DFT results

gaseous [(TaF5)2]⁺, doublet, cation of: tantalum pentafluoride dimer
functional: ωB97X-D3(BJ)
charge on each tantalum atom by Hirshfeld partitioning: 1.04 e
minimum Hirshfeld atomic charge q(F): -0.14 e
max. Hirshfeld charge on one F atom: -0.02 e
Hirshfeld spin population per Ta atom: 0.01
least positive Hirshfeld spin population of any fluorine atom: 0.00
highest F Hirshfeld spin population: 0.50